DFT results

When SrZn3Sn3 [R-3m] is calculated with r²SCAN, the nearest neighbours (Zn–Zn) is 2.59 Å, the nearest neighbours (Zn–Sn) is 2.83 Å and the nearest neighbours (Sr–Zn) is 3.35 Å.
When SrSbSe2F [P4/nmm] is calculated with r2SCAN+rVV10, the mean Bader charge (Sr) is 1.62 e, the mean Bader charge (Sb) is 1.01 e, the mean Bader charge (Se) is -0.88 e and the mean Bader charge (F) is -0.86 e.
When FrCuInF6 [Imma] is calculated with r²SCAN, the volume is 17 Å³/atom.
We ran r2SCAN+U on BaYFe2O5 [Pmma] and found that its electrons per atom (filled shells, Ba 5p) is 5.9, its band centre from the valence band top (filled shells, Ba 5p) is -12.65 eV, its electrons per atom (filled shells, Y 4d) is 1.2, its band centre from the valence band top (filled shells, Y 4d) is -4.28 eV, its electrons per atom (filled shells, Fe 3d) is 6.0 and its band centre from the valence band top (filled shells, Fe 3d) is -4.84 eV.
When C22H10F6 [P21/c] is calculated with HSE, the computed band gap is 3.1 eV.
When Ba2Ge3Si [Fmmm] is calculated with r²SCAN, the field gradient Vzz (Si) is 0.43 ×10²¹ V/m² and the field gradient's asymmetry (Si) is 0.42.
We ran r2SCAN+rVV10 on Sr3IrSb3 [C2/m] and found that its states at Fermi level with spin-orbit coupling is 0.45 per eV per atom.
When KVAsI6 [P312] is calculated with r2SCAN+U+rVV10, the distance to the next valence band of its spin is 0.01 eV.
We ran HSE on KGdHgS3 [Cmcm] and found that its computed band gap is 2.8 eV.
We ran r²SCAN on V5MoAl2 [I4/mmm] and found that its interband ε2 (3 eV) is 22 and its interband ε2 (5 eV) is 9.5.
We ran r2SCAN+rVV10 on KIn2GaBr4 [P2/m] and found that its energy above hull is 115 meV/atom, its cohesive energy is 2.83 eV/atom and its density is 4.04 g/cm³.
When CsTlF2 [C2/m] is calculated with r²SCAN, the electron mass (along b) is 0.52 m_e, the electron mass (along a) is 0.65 m_e and the electron mass (normal to the ab plane) is 1.5 m_e.
When La2MgRu2 [C2/c] is calculated with r²SCAN (remark: metallic, and in good metals electrons carry most of the heat), the bulk over shear modulus is 2.39, the longitudinal sound speed is 3.67 km/s, the transverse sound speed is 1.90 km/s, the mean sound speed is 2.13 km/s, the Debye temperature is 222 K and the minimum lattice thermal conductivity is 0.51 W/(m K).
We ran r²SCAN on YCu3Ga4 [P4/mmm] and found that its volume is 16 Å³/atom.
We ran r²SCAN on Sr2Cu4AgSb3 [P-4m2] and found that its density is 6.95 g/cm³.
We ran r²SCAN on La5IrAg2 [Pbam] and found that its mean Bader basin volume (La) is 27.1 Å³, its mean Bader basin volume (Ir) is 36.1 Å³ and its mean Bader basin volume (Ag) is 35.3 Å³.
We ran r²SCAN on Pt2GaGe [P21/m] and found that its volume is 16 Å³/atom.
When CaPdZn4 [F-43m] is calculated with r²SCAN, the states at the Fermi level is 0.054 per eV per atom.
We ran r²SCAN on CaPt2GaGe [P4/nmm] and found that its mean Bader basin volume (Ca) is 13.4 Å³, its mean Bader basin volume (Pt) is 24.5 Å³, its mean Bader basin volume (Ga) is 14.6 Å³ and its mean Bader basin volume (Ge) is 16.1 Å³.
When the Mössbauer hyperfine parameters of 237Np in Tl2NpBr6 [P-31m] is calculated with r2SCAN+rVV10, the isomer shift against NpAl2 (Np) is -2 mm/s.
When YPt2Zn3 [Immm] is calculated with r²SCAN, the volume is 18 Å³/atom.
When RbPoO2(OH) [P-1] is calculated with r2SCAN shifted to the HSE06 gap, the refractive index at 589 nm (at 13° from b) is 1.84, the refractive index at 589 nm (at 43° from a) is 1.95 and the refractive index at 589 nm (at 47° from a) is 1.97.
When Ca3ScAu4 [P4/mmm] is calculated with r²SCAN, the energy of formation is -0.8 eV/atom.
We ran r2SCAN+U+rVV10 on Fe2TcCl8 [C2/m] and found that its electrons per atom (filled shells, Fe 3d) is 6.2, its band centre from the valence band top (filled shells, Fe 3d) is -3.75 eV, its electrons per atom (filled shells, Tc 4d) is 5.2, its band centre from the valence band top (filled shells, Tc 4d) is -3.51 eV, its electrons per atom (filled shells, Cl 3p) is 5.4 and its band centre from the valence band top (filled shells, Cl 3p) is -2.82 eV.